First-principles data

crystal	symmetry	system	experiment	functional	result
ordered In0.5Al0.5N	P3m1, no. 156	+1.5% biaxial strain in (0001), no Poisson relaxation	In0.5Al0.5N (alloy, wurtzite, P63mc): optical gap 2.56 eV (film, sputtered on sapphire, degenerate n-type 10^20-10^21 cm-3, Burstein-Moss shifted)	DFT-PBEsol	calculated E_g (direct) 0.948 eV
YAgF4	R-3m, no. 166	with the lattice vectors of ScAgF4	-	DFT-PBE	calculated E_gap 2.28 eV
SiSn	Cm	+1.5% uniaxial strain along [010]	-	DFT (LDA)	cell volume per atom 26.4 A^3/atom
Li2TaSbO6	R3, no. 146	-	-	DFT (LDA)	electron band mass 0.71 m_0